formula	space group	method	remark	elastic constant C11 [GPa]	elastic constant C12 [GPa]	elastic constant C13 [GPa]	elastic constant C33 [GPa]	elastic constant C44 [GPa]
Cs2PdCuCl6	I4/mmm	PBEsol	doubtful: the cell is unstable against strain in DFT	50.55	11.43	13.49	54.85	21.33
La₄Cd₃Ga	No. 166	PET-OMAD-S (machine-learned potential)	-	69.32	47.38	28.86	91.10	2.39